First-principles data

At the vdW-DF2 level, caesium hexafluorotitanate (Fm3̄m, no. 225) shows a median energy of optical transitions of 11.34 eV.